Crystal & Space group & Case & Functional & Result & lab value \\
\hline
BaPdZnAl & R3m & - & PET-OMat-S (machine-learned potential) & frequency of the lowest Γ-point optical mode (negative values denote imaginary frequencies) 49.14 cm^-1 & - \\
ordered Rb₀.₅Li₀.₅O₃ & C2/m, monoclinic & - & HSE06 & frequency of the lowest Γ-point optical mode (negative values denote imaginary frequencies) -233.5 cm^-1 & - \\
ordered NbAs₀.₅P₀.₅ & Pc, monoclinic & - & PET-OMat-S+D3(BJ) (machine-learned potential) & frequency of the lowest Γ-point optical mode (negative values denote imaginary frequencies) 139.5 cm^-1 & - \\
ordered Mg₀.₈Zn₀.₂S & I4̄m2, tetragonal & - & PET-OMat-S (machine-learned potential) & frequency of the lowest Γ-point optical mode (negative values denote imaginary frequencies) 66.30 cm^-1; directionally averaged lattice thermal conductivity κL at 300 K 14.31 W m⁻¹ K⁻¹; κ_lat ⊥ c at 300 K 17.18 W m⁻¹ K⁻¹; isotopically pure lattice thermal conductivity κ_pure at 300 K, averaged over x, y and z 14.88 W m⁻¹ K⁻¹ & - \\
Li₂RbPS₄ & I4̄2m, tetragonal & - & SOGGA & frequency of the lowest Γ-point optical mode (negative values denote imaginary frequencies) 63.69 cm^-1; mean electronic dielectric constant ε∞ 4.268; long-wavelength index of refraction (isotropic average) 2.066; optical birefringence (extraordinary minus ordinary) 0.011 & - \\
VO₂(R) & - & -0.75% biaxial strain in the (110) plane & SevenNet-0 (machine-learned potential) & frequency of the lowest Γ-point optical mode (negative values denote imaginary frequencies) 39.68 cm^-1 & - \\
ScZrN & P6̄m2, hexagonal & +1.5% biaxial strain in the (11-20) plane & PBEsol & frequency of the lowest Γ-point optical mode (negative values denote imaginary frequencies) 41.18 cm^-1 & - \\
CaAl₂O₄ & P2₁/m, monoclinic & - & PBEsol & frequency of the lowest Γ-point optical mode (negative values denote imaginary frequencies) 151.5 cm^-1; mean electronic dielectric constant ε∞ 3.315; long-wavelength index of refraction (isotropic average) 1.821 & CaAl2O4 (P21/c): refractive index = 1.643 (at 589 nm) \\